Computed values

Crystal	Symmetry	System	Theory	Remark	Result
aluminum arsenide	F4̄3m, no. 216	glide on (111) with slip vector 1/2[11̄0], on the shuffle plane, electron density ne = 10×10²⁰ /cm³ (free carriers)	LDA on r²SCAN geometries	not checked against measurements	unstable stacking fault energy (relaxed only along the normal) 913 mJ/m²
zinc sulphide	P6₃mc, no. 186	glide on (101̄0) with slip vector 1/3[1̄21̄0], slip between atomic layers separated by 2.20 Å	r²SCAN	not checked against measurements	unstable stacking fault energy (also relaxed sideways) 799 mJ/m²; fraction of the slip at the energy's maximum (also relaxed sideways) 0.5
Al1 N1 Ti2	P6₃/mmc, no. 194	glide on (0001) with slip vector 1/3[112̄0], slip between atomic layers separated by 2.24 Å	r²SCAN	not checked against measurements	unstable stacking fault energy (also relaxed sideways) 964 mJ/m²; fraction of the slip at the energy's maximum (also relaxed sideways) 0.37
zinc oxide	P6₃mc, no. 186	glide on (0001) with slip vector 1/3[11̄00], glide-set plane, 2% in-plane biaxial compression	PBEsol on r²SCAN geometries	not checked against measurements	unstable stacking fault energy (relaxed only along the normal) 1012 mJ/m²; fault energy after the whole slip (relaxed only along the normal) 37.1 mJ/m²
carbon	Fd3̄m, no. 227	glide on (111) with slip vector 1/2[11̄0], on the shuffle plane, electron density ne = 10×10²⁰ /cm³ (free carriers)	HSE06 on r²SCAN geometries	not checked against measurements; an electronic state is unsure	unstable stacking fault energy (relaxed only along the normal) 9022 mJ/m²
gallium antimonide	F4̄3m, no. 216	glide on (110) with slip vector 1/2[11̄0]	HSE06 on r²SCAN geometries	not checked against measurements; the cell has little or no gap	unstable stacking fault energy (relaxed only along the normal) 1331 mJ/m²
indium antimonide	F4̄3m, no. 216	glide on (111) with slip vector 1/6[112̄], glide set, εzz = −3% with z normal to the slip plane, energies as enthalpies at the resulting constant σzz	PBEsol on r²SCAN geometries	not checked against measurements	unstable stacking fault energy (relaxed only along the normal) 993 mJ/m²; fault energy after the whole slip (relaxed only along the normal) 40.8 mJ/m²
silicon carbide	P6₃mc, no. 186	glide on (0001) with slip vector 1/3[1̄100], 4H polytype, glide set, 3% compressive strain normal to the plane, work against the constant normal stress included	HSE06 on r²SCAN geometries	not checked against measurements	unstable stacking fault energy (relaxed only along the normal) 3411 mJ/m²; fault energy after the whole slip (relaxed only along the normal) 20.7 mJ/m²
Ga1 Ru1	Pm3̄m, no. 221	glide on (110) with slip vector 1/2[11̄1]	PBEsol on r²SCAN geometries	not checked against measurements	unstable stacking fault energy (also relaxed sideways) 702 mJ/m²
Ag	Fm-3m	slip by 1/6[11-2] on (111), under 3% compressive strain along the plane's normal, counting the work against that constant stress	r²SCAN	not checked against measurements	unstable stacking fault energy (relaxed only along the normal) 143 mJ/m²; fraction of the slip at the energy's maximum (relaxed only along the normal) 0.52; greatest restoring stress (relaxed only along the normal) 2.60 GPa; fault energy after the whole slip (relaxed only along the normal) 27.8 mJ/m²
TiC	Fm-3m	slip by 1/2[1-10] on (110), under 3% tensile strain along the plane's normal, counting the work against that constant stress	r²SCAN	not checked against measurements	unstable stacking fault energy (relaxed only along the normal) 1827 mJ/m²; fraction of the slip at the energy's maximum (relaxed only along the normal) 0.5; greatest restoring stress (relaxed only along the normal) 20.53 GPa
zinc telluride	F4̄3m, no. 216	glide on (111) with slip vector 1/6[112̄], glide set, εxx = εyy = +2% with z along the slip-plane normal	PBEsol on r²SCAN geometries	not checked against measurements	unstable stacking fault energy (relaxed only along the normal) 602 mJ/m²; fault energy after the whole slip (relaxed only along the normal) 30.8 mJ/m²